PBEsol run on RhCu5 (R32) finished: DOS within ~0.2 eV of EF = 0.467 states/eV per atom, Voigt–Reuss–Hill shear modulus = 59.23 GPa, modulus of elasticity (Hill average) = 160.5 GPa, C11 = 277.7 GPa, C12 = 163.0 GPa, C13 = 117.0 GPa
PBEsol run on Y2AuCuGe2 (P3m1) finished: DOS within ~0.2 eV of EF = 0.219 states/eV per atom, Voigt–Reuss–Hill shear modulus = 57.25 GPa, modulus of elasticity (Hill average) = 144.6 GPa, C11 = 194.8 GPa, C12 = 85.45 GPa, C13 = 65.46 GPa
rev-vdW-DF2 run on MnIr8 (I4/mmm) finished: DOS within ~0.2 eV of EF = 0.863 states/eV per atom, spin polarization near the Fermi level = 1.67 %, largest atomic spin magnetic moment = 2.306 Bohr magnetons
HSE06 run on TaRu2Ag (I-4m2) finished: DOS within ~0.2 eV of EF = 0.655 states/eV per atom, mean carrier speed at the Fermi energy = 3.469 10⁵ m/s
LDA run on MnPtCoNi5 (P4/mmm) finished: DOS within ~0.2 eV of EF = 1.557 states/eV per atom, spin polarization near the Fermi level = -27.30 %, largest atomic spin magnetic moment = 2.993 Bohr magnetons
r2SCAN run on HfTaW2Si2 (Fmm2) finished: DOS within ~0.2 eV of EF = 0.673 states/eV per atom, isotropically averaged Drude plasma energy = 4.193 eV, ρ0λ averaged over transport directions = 11.93 10⁻¹⁶ Ω m²
PBEsol run on MnAu5 (P-62m), applied [0001]–[1-100] shear of +4.5% finished: DOS within ~0.2 eV of EF = 0.434 states/eV per atom, spin polarization near the Fermi level = -30.68 %, largest atomic spin magnetic moment = 4.074 Bohr magnetons, energy relative to the unstrained structure = 3.810 meV/atom, tangential stress = 1.480 GPa
HSE06 run on blue gold (AuIn2), +1% biaxial strain parallel to (110), zero out-of-plane strain finished: DOS within ~0.2 eV of EF = 0.311 states/eV per atom, mean carrier speed at the Fermi energy = 13.78 10⁵ m/s, energy relative to the unstrained structure = 2.050 meV/atom, avg. in-plane stress (+ = tension) = 1.029 GPa
optB88-vdW run on Ag2Cu3 (R-3m) finished: DOS within ~0.2 eV of EF = 0.273 states/eV per atom
HSE06 run on LaYAg2 (P4/mmm) finished: DOS within ~0.2 eV of EF = 0.620 states/eV per atom, mean carrier speed at the Fermi energy = 5.518 10⁵ m/s
WC run on LaCu4In (Cmmm) finished: DOS within ~0.2 eV of EF = 0.543 states/eV per atom
HSE06 run on rutile-type OsO2 finished: DOS within ~0.2 eV of EF = 0.183 states/eV per atom
PBEsol run on tetragonal rutile VO2 finished: DOS within ~0.2 eV of EF = 0.507 states/eV per atom, spin polarization near the Fermi level = 81.71 %, largest atomic spin magnetic moment = 0.861 Bohr magnetons
r²SCAN+D3(BJ)-ATM run on HfTiSb (P4/nmm) finished: DOS within ~0.2 eV of EF = 0.573 states/eV per atom
PBEsol run on WMoSn (I4/mmm), +1% biaxial strain parallel to (001), zero out-of-plane strain finished: DOS within ~0.2 eV of EF = 0.360 states/eV per atom, energy relative to the unstrained structure = 4.747 meV/atom, avg. in-plane stress (+ = tension) = 3.936 GPa
r2SCAN run on In2Al2N3As (P-4m2) finished: DOS within ~0.2 eV of EF = 0.267 states/eV per atom